At the GGA-PBE level, a two-dimensional structure of Hf2N2ClBr (space group R3m) (2-layer) (remark: doubtful) shows an IP of 6.1 eV.
According to MACE-MPA-0 (machine-learned potential), ordered Mg0.5Zn0.5O (space group Pm) has a V/N of 10 A^3/atom.
According to vdW-DF-cx, CdHgZn2S4 (space group P3m1) has a calculated band gap E_g of 0.7 eV.
At the GGA-PBE level, a neutral In-on-Pb antisite in Ta6InPb (space group Pm-3) (32-atom cell) (remark: doubtful) shows a DOS near E_F (about ±0.4 eV) of 1.135 states/eV per atom.
According to GGA-PBE, a neutral vacant hafnium site in a sheet of HfSTe (pure-element reservoirs, 36-atom supercell) has an E_f of 4.3 eV.
According to EAM (force field), the (100) surface plane of TiMo5 (space group P2/m) (film thickness 5.5 Å) has a γ_surf of 2.6 J/m².
At the PBEsol+SOC level, tin on the arsenic site (next to 6 Sc) in ThSc3As4 (space group Pm-3m) (doped with 12.5% tin) shows a DOS near E_F (about ±0.4 eV) of 0.316 states/eV per atom.
According to PET-OMat-S (machine-learned potential), Fe5PtNi4 (space group P4/mmm) has a G_VRH of 90.92 GPa, a Young's modulus (Voigt–Reuss–Hill average) of 216.9 GPa, a single-crystal elastic constant C11 of 277.2 GPa, a single-crystal elastic constant C12 of -18.36 GPa, a single-crystal elastic constant C13 of 80.97 GPa and a single-crystal elastic constant C33 of 221.3 GPa.